Formula	Space group	Functional	Average Bader volume per Ta atom [Å3]	Average Bader volume per Mo atom [Å3]	Average Bader volume per Zn atom [Å3]
Ta$_3$MoZn$_8$	P3m1, No. 156	r2SCAN meta-GGA	16.6	17.7	13.0